Calculations on PdFe4Zr [F-43m] with EAM (force field) yield a minimum optical phonon frequency ω_min at the Γ point (imaginary modes negative) of 137.5 cm⁻¹.

With GGA-PBEsol, we obtain for InTi [P4/mmm] a minimum optical phonon frequency ω_min at the Γ point (imaginary modes negative) of 171.8 cm⁻¹.

With HSE06 hybrid DFT, we obtain for Hf2Ge [I4/mcm] (under biaxial strain of -3% in the (001) plane, other dimensions fixed) a minimum optical phonon frequency ω_min at the Γ point (imaginary modes negative) of 96.51 cm⁻¹.

Calculations on AgY2Ge [Amm2] with GGA-PBEsol yield a minimum optical phonon frequency ω_min at the Γ point (imaginary modes negative) of 86.30 cm⁻¹.

Calculations on Pb2GeSiS8 [C2/m] with r2SCAN meta-GGA yield a minimum optical phonon frequency ω_min at the Γ point (imaginary modes negative) of -60.87 cm⁻¹.

With GGA-PBEsol, we obtain for GaInAu2Te4 [I-42m] (constrained to the Ag2InGaTe4 lattice) a minimum optical phonon frequency ω_min at the Γ point (imaginary modes negative) of 17.33 cm⁻¹.

Calculations on Ag2SrTe2 [P-3m1] with r2SCAN meta-GGA yield a minimum optical phonon frequency ω_min at the Γ point (imaginary modes negative) of 32.68 cm⁻¹, a mean high-frequency relative permittivity of 7.729 and a n_avg (long-wavelength limit, mean over directions) of 2.780.

Calculations on La3SnO [Pm-3m] (+1.6% biaxial strain in the (001) plane, other dimensions held) with r2SCAN meta-GGA yield a minimum optical phonon frequency ω_min at the Γ point (imaginary modes negative) of 88.10 cm⁻¹.

With rVV10, we obtain for GaInTe2 [P3m1] ((0001) biaxial strain, ε = +2.4%) a minimum optical phonon frequency ω_min at the Γ point (imaginary modes negative) of 18.86 cm⁻¹.

With HSE06+D3, we obtain for ZrS2 [P63mc] a minimum optical phonon frequency ω_min at the Γ point (imaginary modes negative) of 16.37 cm⁻¹.

Calculations on Al2CuIr [Fm-3m] with HSE06 hybrid DFT yield a minimum optical phonon frequency ω_min at the Γ point (imaginary modes negative) of 118.3 cm⁻¹.

With PET-OMAD-S (machine-learned potential), we obtain for CaRuSi2 [P4/mmm] a minimum optical phonon frequency ω_min at the Γ point (imaginary modes negative) of 127.0 cm⁻¹.

With r2SCAN meta-GGA, we obtain for Ga3NPSb [P3m1] a minimum optical phonon frequency ω_min at the Γ point (imaginary modes negative) of 49.84 cm⁻¹.

Calculations on RbCsGe2F6 [Pm] with r2SCAN meta-GGA yield a minimum optical phonon frequency ω_min at the Γ point (imaginary modes negative) of 39.64 cm⁻¹.

With GGA-PBEsol, we obtain for MgBaS2O8 [R-3] ((10-10) biaxial strain, ε = +2.4%) a minimum optical phonon frequency ω_min at the Γ point (imaginary modes negative) of 74.88 cm⁻¹, a mean high-frequency relative permittivity of 2.759 and a n_avg (long-wavelength limit, mean over directions) of 1.661.

Calculations on hexagonal GaP (at a pressure of 2 GPa) with GGA-PBEsol yield a minimum optical phonon frequency ω_min at the Γ point (imaginary modes negative) of 71.20 cm⁻¹, a mean high-frequency relative permittivity of 10.25 and a n_avg (long-wavelength limit, mean over directions) of 3.201. In the lab, GaP (F-43m) at ambient pressure shows an electronic permittivity of 9.11 (300 K) and a refractive index of 3.2 (298 K).

With GGA-PBEsol, we obtain for Fe8Co2SnGe [I4/mmm] a minimum optical phonon frequency ω_min at the Γ point (imaginary modes negative) of 124.4 cm⁻¹.

With Stillinger-Weber (force field), we obtain for CdZn2S2Se [C222] (+1% biaxial strain in the (001) plane) (remark: doubtful: it relaxed to a cell whose proportions differ from the given one's by over 8%) a minimum optical phonon frequency ω_min at the Γ point (imaginary modes negative) of 61.14 cm⁻¹.

Calculations on PbCs2Cl2At2 [I4/mmm] with PET-MAD-S 1.6 (machine-learned potential) yield a minimum optical phonon frequency ω_min at the Γ point (imaginary modes negative) of 28.83 cm⁻¹.

Calculations on TaLaBa2O6 [R-3] ((0001) biaxial strain, ε = -2%) with r2SCAN+D3(BJ)-ATM yield a minimum optical phonon frequency ω_min at the Γ point (imaginary modes negative) of -60.16 cm⁻¹, a mean high-frequency relative permittivity of 4.321, a n_avg (long-wavelength limit, mean over directions) of 2.079 and a birefringence n∥ − n⊥ relative to the optic axis of -0.021.

Calculations on cubic diamond (C) ((110) biaxial strain, ε = -3%) with r2SCAN meta-GGA yield a minimum optical phonon frequency ω_min at the Γ point (imaginary modes negative) of 1346 cm⁻¹, a mean high-frequency relative permittivity of 5.712 and a n_avg (long-wavelength limit, mean over directions) of 2.390. When unstrained C (diamond, Fd-3m) is measured, the electronic permittivity is 5.76 (square of refractive index) and the refractive index is 2.41 (red light).

With PET-OMat-S (machine-learned potential), we obtain for MoZnO4 [P2/c] (under biaxial strain of -4.5% in the (100) plane, other dimensions fixed) a minimum optical phonon frequency ω_min at the Γ point (imaginary modes negative) of 119.4 cm⁻¹.

Calculations on PdCs2H6 [Fm-3m] (at a pressure of 3 GPa) with r2SCAN meta-GGA yield a minimum optical phonon frequency ω_min at the Γ point (imaginary modes negative) of 71.95 cm⁻¹, a mean high-frequency relative permittivity of 2.950, a n_avg (long-wavelength limit, mean over directions) of 1.718 and a birefringence n∥ − n⊥ relative to the optic axis of 0.000.

With SevenNet-0 (machine-learned potential), we obtain for Ga2Si2S3O3 [P1] a minimum optical phonon frequency ω_min at the Γ point (imaginary modes negative) of 85.16 cm⁻¹.